crystal  symmetry  case  method  remark  result
Cs15CuPd8I16Cl32  Cm, monoclinic  -  HSEsol  -  calculated band gap 1.81 eV
(011)-oriented ordered Cs1.875Li0.125PdI2Cl4 surface  Cm, monoclinic  -  DFT (r2SCAN)  -  surface energy 0.12 J/m2
IrSnSb  F-43m, cubic  -  DFT (r2SCAN)  -  net magnetic moment 0.00 μB/atom
Na4PtO5  I4/m  -  DFT (r2SCAN)  the magnetic order is undecided  largest atomic moment 0.70 μB; magnetisation 0.00 T; size of the spin polarisation at Fermi level 0.00 %; lead of parallel spins over the best other order -3 meV per magnetic atom
Ba2HfTe4  Pbam  -  r2SCAN+rVV10  -  net magnetic moment 0.00 μB/atom
Hf2W3Ru  R-3m  (11-26) surface  DFT (r2SCAN)  -  surface energy 3.16 J/m2
GdBi16InAs6Te18  P1  -  r2SCAN+rVV10  the magnetic order is undecided  largest atomic moment 7.03 μB; magnetisation 0.06 T; lead of parallel spins over the best other order -1 meV per magnetic atom
Fr2O  Fd-3m, cubic  -  r2SCAN+rVV10  -  calculated band gap 1.10 eV